Q: What does ωB97X-D3(BJ) give for the gas-phase reaction IrF$_6$ + HCOOH → Ir(HCOO)F$_5$ + HF?
A: The Δ$_r$S(298 K, 1 bar) is -2.5 J/(mol K) and the ZPE correction to ΔH$_{rxn}$ is -11.5 kJ/mol.

Task: estimate the ωB97X-D3(BJ) result for the gas-phase insertion MoO2Cl2 + SiCl2 → MoO2(SiCl3)Cl (remark: a species has a lower, rearranged form).
Answer: Δ$_r$S(298 K, 1 bar) -163.2 J/(mol K) and ZPE correction to ΔH$_{rxn}$ 5.0 kJ/mol